{"compound": "C10H6Te2", "space_group": "P-1", "method": "r2SCAN+rVV10", "occupation n_2p per C atom": 3.1, "occupied C 2p band center relative to the valence band maximum [eV]": -5.73, "occupation n_1s per H atom": 0.7, "occupied H 1s band center relative to the valence band maximum [eV]": -6.87, "occupation n_5s per Te atom": 1.7, "occupied Te 5s band center relative to the valence band maximum [eV]": -10.51}
{"compound": "La2PdPtO6", "space_group": "C2/m", "method": "r2SCAN meta-GGA", "occupation n_5d per La atom": 1.1, "occupied La 5d band center relative to the valence band maximum [eV]": -3.60, "occupation n_4f per La atom": 0.2, "occupied La 4f band center relative to the valence band maximum [eV]": -2.73, "occupation n_4d per Pd atom": 8.5, "occupied Pd 4d band center relative to the valence band maximum [eV]": -2.56}
{"compound": "YP2O7", "space_group": "Pa-3", "method": "r2SCAN meta-GGA", "occupation n_4d per Y atom": 1.1, "yttrium 4d band centre (filled states only, Fermi level at zero) [eV]": -3.60, "occupation n_3p per P atom": 1.0, "phosphorus 3p band centre (filled states only, Fermi level at zero) [eV]": -5.13, "occupation n_2p per O atom": 4.9, "oxygen 2p band centre (filled states only, Fermi level at zero) [eV]": -2.71}
{"compound": "Sc8RuAg2", "space_group": "C2/m", "method": "r2SCAN meta-GGA", "occupation n_3d per Sc atom": 1.9, "scandium 3d band centre (filled states only, Fermi level at zero) [eV]": -1.25, "occupation n_4d per Ru atom": 7.5, "ruthenium 4d band centre (filled states only, Fermi level at zero) [eV]": -2.32, "occupation n_4d per Ag atom": 9.7, "silver 4d band centre (filled states only, Fermi level at zero) [eV]": -5.40}
{"compound": "Eu2PtSi3", "space_group": "P6/mmm", "method": "r2SCAN meta-GGA", "occupation n_3p per Si atom": 2.8, "silicon 3p band centre (filled states only, Fermi level at zero) [eV]": -3.16}
{"compound": "CsSr2Br5", "space_group": "Immm", "method": "r2SCAN+rVV10", "occupation n_5p per Cs atom": 6.0, "occupied Cs 5p band center relative to the valence band maximum [eV]": -7.05, "occupation n_4p per Br atom": 5.8, "occupied Br 4p band center relative to the valence band maximum [eV]": -1.45}
{"compound": "chalcopyrite CaGeN2", "method": "r2SCAN meta-GGA", "occupation n_4s per Ge atom": 1.0, "occupied Ge 4s band center relative to the valence band maximum [eV]": -10.41, "occupation n_4p per Ge atom": 1.3, "occupied Ge 4p band center relative to the valence band maximum [eV]": -3.88, "occupation n_2p per N atom": 4.5, "occupied N 2p band center relative to the valence band maximum [eV]": -2.24}
{"compound": "La2Fe3Al9", "space_group": "C2/c", "method": "r2SCAN meta-GGA", "occupation n_3p per Al atom": 2.2, "aluminum 3p band centre (filled states only, Fermi level at zero) [eV]": -3.26}
{"compound": "La2CoC", "space_group": "Immm", "method": "r2SCAN+rVV10", "occupation n_2p per C atom": 3.2, "carbon 2p band centre (filled states only, Fermi level at zero) [eV]": -3.33}
{"compound": "TiCu2Zn3", "space_group": "P63/mmc", "method": "r2SCAN meta-GGA", "occupation n_3d per Ti atom": 3.3, "titanium 3d band centre (filled states only, Fermi level at zero) [eV]": -1.61, "occupation n_3d per Cu atom": 9.8, "copper 3d band centre (filled states only, Fermi level at zero) [eV]": -3.38, "occupation n_3d per Zn atom": 10, "zinc 3d band centre (filled states only, Fermi level at zero) [eV]": -7.51}
{"compound": "Cu3AuIn", "space_group": "Imma", "method": "r2SCAN meta-GGA", "occupation n_5p per In atom": 2.7, "indium 5p band centre (filled states only, Fermi level at zero) [eV]": -3.86}
{"compound": "Ba3TiMo2O9", "space_group": "C2", "method": "r2SCAN+U", "occupation n_2p per O atom": 5.1, "occupied O 2p band center relative to the valence band maximum [eV]": -3.71}
{"compound": "Ni2ZnGe2", "space_group": "P-3m1", "method": "r2SCAN meta-GGA", "occupation n_3d per Ni atom": 9.0, "nickel 3d band centre (filled states only, Fermi level at zero) [eV]": -2.61, "occupation n_3d per Zn atom": 10, "zinc 3d band centre (filled states only, Fermi level at zero) [eV]": -7.96, "occupation n_4s per Ge atom": 1.5, "germanium 4s band centre (filled states only, Fermi level at zero) [eV]": -9.70}
{"compound": "GaSiTe3", "space_group": "C2/m", "method": "r2SCAN+rVV10", "occupation n_4s per Ga atom": 1.2, "occupied Ga 4s band center relative to the valence band maximum [eV]": -6.37, "occupation n_4p per Ga atom": 1.9, "occupation n_3p per Si atom": 2.5, "occupation n_5s per Te atom": 1.8, "occupied Te 5s band center relative to the valence band maximum [eV]": -11.06}
{"compound": "CdPdH2F8", "space_group": "C2/m", "method": "r2SCAN+rVV10", "occupation n_2p per F atom": 5.6, "occupied F 2p band center relative to the valence band maximum [eV]": -2.96}
{"compound": "Sc3Rh2Ga9", "space_group": "Immm", "method": "r2SCAN meta-GGA", "occupation n_3d per Sc atom": 1.8, "scandium 3d band centre (filled states only, Fermi level at zero) [eV]": -2.20, "occupation n_4d per Rh atom": 8.4, "rhodium 4d band centre (filled states only, Fermi level at zero) [eV]": -2.94, "occupation n_4s per Ga atom": 1.0, "gallium 4s band centre (filled states only, Fermi level at zero) [eV]": -7.53}
{"compound": "Y3PtAl3Sn2", "space_group": "P-62m", "method": "r2SCAN meta-GGA", "occupation n_4d per Y atom": 2.2, "yttrium 4d band centre (filled states only, Fermi level at zero) [eV]": -2.65, "occupation n_5d per Pt atom": 8.9, "platinum 5d band centre (filled states only, Fermi level at zero) [eV]": -4.37, "occupation n_3p per Al atom": 2.2, "aluminum 3p band centre (filled states only, Fermi level at zero) [eV]": -3.75}
{"compound": "Ba3LaZn4", "space_group": "P4/mmm", "method": "r2SCAN meta-GGA", "occupation n_5p per Ba atom": 6.0, "barium 5p band centre (filled states only, Fermi level at zero) [eV]": -14.10, "occupation n_5d per La atom": 2.9, "lanthanum 5d band centre (filled states only, Fermi level at zero) [eV]": -1.48, "occupation n_4f per La atom": 0.2, "lanthanum 4f band centre (filled states only, Fermi level at zero) [eV]": -0.81}
{"compound": "Sc2FeIn8", "space_group": "P4/mmm", "method": "r2SCAN meta-GGA", "occupation n_3d per Sc atom": 2.0, "scandium 3d band centre (filled states only, Fermi level at zero) [eV]": -1.81, "occupation n_3d per Fe atom": 6.8, "iron 3d band centre (filled states only, Fermi level at zero) [eV]": -2.52, "occupation n_5s per In atom": 1.1, "indium 5s band centre (filled states only, Fermi level at zero) [eV]": -5.86}
{"compound": "YCuMg14O16", "space_group": "P4/mmm", "method": "r2SCAN meta-GGA", "occupation n_4d per Y atom": 1.4, "occupied Y 4d band center relative to the valence band maximum [eV]": -7.37, "occupation n_3d per Cu atom": 9.9, "occupied Cu 3d band center relative to the valence band maximum [eV]": -1.20, "occupation n_2p per O atom": 5.4, "occupied O 2p band center relative to the valence band maximum [eV]": -6.01}
{"compound": "Pd2CuAl", "space_group": "Fm-3m", "method": "r2SCAN meta-GGA", "occupation n_4d per Pd atom": 9.4, "palladium 4d band centre (filled states only, Fermi level at zero) [eV]": -3.67, "occupation n_3d per Cu atom": 9.8, "copper 3d band centre (filled states only, Fermi level at zero) [eV]": -2.63, "occupation n_3p per Al atom": 2.2, "aluminum 3p band centre (filled states only, Fermi level at zero) [eV]": -4.03}
{"compound": "Ti4Sn2CO", "space_group": "P-3m1", "method": "r2SCAN meta-GGA", "occupation n_3d per Ti atom": 2.9, "titanium 3d band centre (filled states only, Fermi level at zero) [eV]": -2.40, "occupation n_5s per Sn atom": 1.4, "tin 5s band centre (filled states only, Fermi level at zero) [eV]": -7.88, "occupation n_5p per Sn atom": 2.9, "tin 5p band centre (filled states only, Fermi level at zero) [eV]": -3.59}
{"compound": "CoPt(NH3)4(C2O4)2·4H2O", "space_group": "I222", "method": "r2SCAN+U+rVV10", "occupation n_2p per N atom": 4.3, "occupied N 2p band center relative to the valence band maximum [eV]": -6.03, "occupation n_1s per H atom": 0.4, "occupied H 1s band center relative to the valence band maximum [eV]": -7.33, "occupation n_3d per Co atom": 7.2, "occupied Co 3d band center relative to the valence band maximum [eV]": -1.88}
{"compound": "ErAuAl", "space_group": "Pnma", "method": "r2SCAN meta-GGA", "occupation n_5d per Er atom": 2.1, "erbium 5d band centre (filled states only, Fermi level at zero) [eV]": -2.62, "occupation n_5d per Au atom": 9.5, "gold 5d band centre (filled states only, Fermi level at zero) [eV]": -5.55, "occupation n_3p per Al atom": 2.5, "aluminum 3p band centre (filled states only, Fermi level at zero) [eV]": -2.83}